Relaxed structures from a DFT study of the etch step *Zn + *OH + HBr(g) → *Zn-Br + H2O(g) (HBr turning OH into H2O, with its Br going to Zn; once the site has reacted with 1 HBr) on bare amorphous InGaZnO4

They can include metastable forms and reference structures, such as a clean host or a free molecule. Learned potentials proposed many of the starting structures, and made any amorphous part.

A slab (Br2Ga12H6In12O50Zn12), relaxed in r2SCAN+rVV10 with the first 49 atoms held:
94
Lattice="10.829 0 0 0.3179 10.7511 0 0 0 25" pbc="T T F"
H 6.159 1.301 6.038
H 9.985 6.903 6
O 6.706 1.677 6.732
H 1.831 8.44 6.737
O 10.09 6.826 6.95
O 8.868 9.608 7.05
H 6.772 5.285 7.134
O 2.513 8.651 7.381
H 3.297 10.146 7.561
Zn 3.717 7.121 7.902
Zn 6.086 3.032 8.03
O 6.423 4.947 7.963
O 2.601 5.678 8.016
In 7.698 0.346 8.124
Zn 0.766 6.134 8.088
Ga 9.493 8.29 8.071
O 3.888 10.652 8.162
O 5.386 7.717 8.442
O 4.489 2.702 9.114
O 0.259 7.92 9.051
O 1.716 3.176 9.243
Zn 1.709 9.127 9.236
Ga 4.83 9.322 9.173
O 7.258 2.042 9.269
In 2.622 1.39 9.402
H 9.552 5.044 9.396
O 10.501 5.272 9.447
O 6.345 10.305 9.376
O 8.415 7.617 9.45
In 3.377 4.463 9.578
In 6.727 6.307 9.645
O 9.246 10.389 9.787
O 0.994 0.127 9.881
O 3.435 8.629 10.243
In 5.629 1.426 10.6
O 8.09 4.944 10.619
O 4.987 5.459 10.582
Ga 10.218 0.599 10.681
O 9.913 2.411 10.734
Zn 8.079 2.971 10.749
In 10.23 7.105 10.838
In 7.68 9.351 10.783
In 0.573 3.853 10.89
O 3.678 0.929 11.12
O 2.184 5.177 11.183
Zn 4.381 7.154 11.381
O 6.287 7.765 11.385
O 6.467 2.804 11.964
Zn 2.419 8.977 11.968
O 6.569 0.088 12.001
O 0.601 8.403 12.001
O 8.843 8.262 12.137
O 10.4 5.449 12.184
Zn 5.659 4.551 12.312
O 1.515 2.468 12.408
O 9.93 0.287 12.503
Ga 8.683 4.928 12.456
Ga 2.937 1.268 12.76
O 3.25 7.356 12.932
Ga 7.109 7.512 13.119
Ga 10.177 9.227 13.114
In 2.326 5.467 13.224
O 7.156 5.637 13.185
O 2.731 10.335 13.267
In 10.627 2.023 13.502
O 8.982 3.346 13.545
O 4.19 4.575 13.574
In 6.452 1.258 13.659
O 4.352 1.668 13.867
O 5.751 8.435 14.21
Zn 3.854 8.502 14.437
O 8.329 7.954 14.497
O 1.145 4.733 14.74
Ga 4.565 3.281 14.827
O 10.66 9.665 14.829
O 6.425 3.053 14.856
Zn 1.763 10.478 14.968
O 0.944 1.552 15.148
O 7.604 10.741 15.141
Ga 8.063 3.712 15.169
Ga 7.003 9.036 15.435
O 2.57 8.919 15.746
O 8.833 5.245 15.757
Zn 9.392 10.656 15.974
Ga 10.761 5.261 16.096
Ga 8.664 7.093 16.124
In 1.781 3.132 16.238
Zn 0.852 8.464 16.346
O 3.747 3.218 16.391
O 10.492 7.029 16.424
Br 8.947 2.228 16.814
O 7.451 8.145 16.958
O 0.502 4.159 17.37
Br 10.608 9.949 17.993
